- YIn3/Si(001) contact: r2SCAN interface energy per unit area 0.69 J/m²
- Ru2B3 on ZnO(000-1): r2SCAN interface energy per unit area 1.54 J/m²